Simulation summary

Q: What does rev-vdW-DF2 give for WOCl4(ads) → WOCl3(ads) + Cl(ads) on tetragonal WSi2(112) (Si termination, Si precoverage 14.5 nm⁻²) (A = 1.24 nm²) (remark: the surface itself rearranges; the layer rearranges into a lower form than its reference; the search may have missed a lower arrangement of the layer; the barrier may be too low, as DFT didn't follow the whole path)?
A: The transition-state W–Cl bond length for the bond being broken is 3.10 Å, the absolute value of the transition-state imaginary frequency, frozen slab is 35 cm⁻¹, the q_ads(TS), net Bader charge is -2.03 e and the change in forward activation energy on including zero-point energy is -0.01 eV.